First-principles data

Calculations on CsI₄ (P2₁/c) with r2SCAN+rVV10 yield a hole effective mass along the b axis of 2.2 m_e, a m* of holes at 19° from the c-axis of 2.3 m_e and a hole mass 19° off the bc-plane normal of 6.6 m_e.
Calculations on BaV3(BO3)4 (P1) with r2SCAN+U yield a hole eff. mass (10° from [101̄]) of 6.9 m_e, a hole mass 7° off the (010) normal of 16 m_e and a hole eff. mass (13° from [101]) of 27 m_e.
With DFT-r2SCAN, we obtain for La₄CmN₅ (I4) a hole eff. mass (ab plane) of 0.51 m_e and a hole effective mass along the c axis of 2.2 m_e.
Calculations on MgTi₃V₅O₁₆ (P1) with r2SCAN+U yield a hole effective mass perpendicular to the ac plane of 9.9 m_e, a hole eff. mass (12° from [101̄]) of 28 m_e and a hole eff. mass (13° from [101]) of 48 m_e.
Calculations on Cs₃LaBi₂Se₆ (C2/m) with r2SCAN+rVV10 yield a hole effective mass at 8° from the a axis of 1.0 m_e, a hole effective mass along the b axis of 1.3 m_e and a m* of holes at 8° from the normal to (001) of 5.8 m_e.
Calculations on BaCaTe₄ (P4/nbm) with r2SCAN+rVV10 yield a hole eff. mass (ab plane) of 0.27 m_e and a hole effective mass along the c axis of 1.8 m_e.
Calculations on Cs₃Au₃Bi₂ (R3̄m) with r2SCAN+rVV10 yield a hole eff. mass (ab plane) of 0.63 m_e and a hole effective mass along the c axis of 0.47 m_e.
Calculations on Ge₃Sb₂O₉ (P6₃/m) with r2SCAN+rVV10 yield a hole eff. mass (ab plane) of 2.1 m_e and a hole effective mass along the c axis of 1.1 m_e.